- SmReCo in #74: DFT (r2SCAN) (remark: 4f moments left out) largest atomic moment 1.64 μB, magnetisation 0.00 T, size of the spin polarisation at Fermi level 0.00 %, lead of parallel spins over the best other order -8 meV per magnetic atom
- RbNaMo2O4 in #166: r²SCAN+U largest atomic moment 1.78 μB, magnetisation 0.00 T, lead of parallel spins over the best other order -68 meV per magnetic atom
- Fe2CrTi2O8 in #7: r²SCAN+U (remark: the magnetic order is undecided) largest atomic moment 3.80 μB, magnetisation 0.26 T, lead of parallel spins over the best other order -82 meV per magnetic atom
- MnGe2O6 in #136: r²SCAN+U largest atomic moment 2.60 μB, magnetisation 0.42 T, lead of parallel spins over the best other order 1 meV per magnetic atom
- Hg2Ni3TeO8 in #212: r²SCAN+U (remark: the magnetic order is undecided) largest atomic moment 1.68 μB, magnetisation 0.13 T, lead of parallel spins over the best other order -2 meV per magnetic atom
- CrTiO3 in #148: DFT (r2SCAN) (remark: the magnetic order is undecided) largest atomic moment 2.36 μB, magnetisation 0.00 T
- Zr3Zn2AlN in #227: DFT (r2SCAN) (remark: the magnetic order is undecided) largest atomic moment 0.05 μB, magnetisation 0.04 T, size of the spin polarisation at Fermi level 7 %, lead of parallel spins over the best other order 1 meV per magnetic atom
- NdCrGeO5 in #55: DFT (r2SCAN) (remark: 4f moments left out) largest atomic moment 2.35 μB, magnetisation 0.00 T, lead of parallel spins over the best other order -57 meV per magnetic atom